DFT results

Crystal; System; Functional; Remark; Monolayer thickness (from the uncoated surface's top atom to the molecules', not counting H) [Å]
clean monoclinic ZrO₂(001); ordered monolayer of the carboxylic acid C5H10O2 (R-COOH → RCOO* + H*, R = butyl, H* on a surface anion), surface density 2.48 molecules per nm², 2 in each cell; rev-vdW-DF2; "this kind of calculation missed its lab check; includes a rearrangement of the surface"; 4.3
uncoated TiN(100) substrate; ordered monolayer of the phosphonic acid C6H2F5O3P (R-PO(OH)2 → RPO3H* + ½ H2, R = pentafluorophenyl), surface density 3.74 molecules per nm², 2 in each cell; rev-vdW-DF2; this kind of calculation missed its lab check; 7.7
bare tetragonal SrTiO3(001), SrO-ended; ordered monolayer of the carboxylic acid C7H6O2 (R-COOH → RCOO* + H*, R = phenyl, H* on a surface anion), 3.3 molecules per nm², 1 per cell; rev-vdW-DF2; this kind of calculation missed its lab check; 5.1
bare Ni(111); ordered monolayer of the phosphonic acid C12H24F3O3P (R-PO(OH)2 → RPO3H* + ½ H2, R = 12,12,12-trifluorododecyl), 3.21 molecules per nm², 1 per cell; rev-vdW-DF2; this kind of calculation missed its lab check; 13.5
Au(111) (clean surface); ordered monolayer of the sulfonic acid C6H6O3S (R-SO3H → RSO3* + ½ H2, R = phenyl), surface density 3.92 molecules per nm², 2 in each cell; rev-vdW-DF2; "this kind of calculation missed its lab check; without the herringbone reconstruction"; 7.2
bare TiO₂(110) in the rutile structure; ordered monolayer of the thiol C6H5F9S (R-SH → RS* + H*, R = 1H,1H,2H,2H-perfluorohexyl, H* on a surface anion), surface density 2.61 molecules per nm², 1 in each cell; rev-vdW-DF2; "this kind of calculation missed its lab check; sensitive to the slab's thickness"; 7.0
Ru(0001) (clean surface); ordered monolayer of the phosphonic acid C6H6F9O3P (R-PO(OH)2 → RPO3H* + ½ H2, R = 1H,1H,2H,2H-perfluorohexyl), surface density 3.17 molecules per nm², 2 in each cell; rev-vdW-DF2; this kind of calculation missed its lab check; 9.7
uncoated AlN(10-10) substrate; ordered monolayer of the carboxylic acid C12H22O2 (R-COOH → RCOO* + H*, R = undec-10-enyl, H* on a surface anion), surface density 4.32 molecules per nm², 2 in each cell; rev-vdW-DF2; this kind of calculation missed its lab check; 13.9
Ag(111) (clean surface); ordered monolayer of the alcohol C4H10O (R-OH → RO* + ½ H2, R = butyl), surface density 5.56 molecules per nm², 2 in each cell; rev-vdW-DF2; this kind of calculation missed its lab check; 5.9
bare Al(111); ordered monolayer of the alcohol C8H18O (R-OH → RO* + ½ H2, R = octyl), 4.15 molecules per nm², 2 per cell; rev-vdW-DF2; this kind of calculation missed its lab check; 9.1
bare MgO(100); ordered monolayer of the carboxylic acid C13H26O2 (R-COOH → RCOO* + H*, R = dodecyl, H* on a surface anion), 3.25 molecules per nm², 2 per cell; rev-vdW-DF2; this kind of calculation missed its lab check; 11.1
bare GaN(10-10); ordered monolayer of the carboxylic acid C7H6O2 (R-COOH → RCOO* + H*, R = phenyl, H* on a surface anion), 3.04 molecules per nm², 1 per cell; rev-vdW-DF2; this kind of calculation missed its lab check; 5.1
clean α-Al₂O₃(1-102) surface; ordered monolayer of the phosphonic acid C12H27O3P (R-PO(OH)2 → RPO3H* + H*, R = dodecyl, H* on a surface anion), surface density 2.74 molecules per nm², 2 in each cell; rev-vdW-DF2; "this kind of calculation missed its lab check; protons moved, so the layer isn't quite the equation's product"; 10.4
(2×1)-reconstructed Ge(100) surface with each dimer atom capped by a single H; ordered monolayer of the alkene C13H26O (Ge-H* + R-CH=CH2 → Ge-CH2CH2R*, R = 11-hydroxyundecyl), surface density 3.13 molecules per nm², 1 in each cell; rev-vdW-DF2; this kind of calculation missed its lab check; 10.3
uncoated RuAl(110) substrate; ordered monolayer of the thiol C6HF5S (R-SH → RS* + ½ H2, R = pentafluorophenyl), surface density 3.19 molecules per nm², 2 in each cell; rev-vdW-DF2; "this kind of calculation missed its lab check; r2SCAN+rVV10's magnetism here may be an artefact"; 6.3
uncoated TiC(100) substrate; ordered monolayer of the thiol C6H6S (R-SH → RS* + ½ H2, R = phenyl), surface density 3.57 molecules per nm², 1 in each cell; rev-vdW-DF2; this kind of calculation missed its lab check; 4.9
bare Pd(111); ordered monolayer of the thiol C10H5F17S (R-SH → RS* + ½ H2, R = 1H,1H,2H,2H-perfluorodecyl), 3.81 molecules per nm², 1 per cell; rev-vdW-DF2; "this kind of calculation missed its lab check; r2SCAN+rVV10's magnetism here may be an artefact"; 15.5
bare Ir(111); ordered monolayer of the carboxylic acid C3H6O2 (R-COOH → RCOO* + ½ H2, R = ethyl), 5.24 molecules per nm², 1 per cell; rev-vdW-DF2; this kind of calculation missed its lab check; 4.3
bare Pt(111); ordered monolayer of the phosphonic acid C7H9O3P (R-PO(OH)2 → RPO3H* + ½ H2, R = benzyl), 4.28 molecules per nm², 2 per cell; rev-vdW-DF2; this kind of calculation missed its lab check; 7.6